{"formula": "rhombohedral ordered KCl₀.₅Br₀.₅", "sg": "R3̄m, no. 166", "xc": "r2SCAN", "remark": "without LO-TO splitting", "ω_max(Γ) [cm-1]": 151}
{"formula": "tetragonal Li₂GaBSe₄", "sg": "I4̄, no. 82", "case": "at the lattice parameters of Li₂GaBS₄", "xc": "HSE06", "theoretical band-gap energy [eV]": 2.85}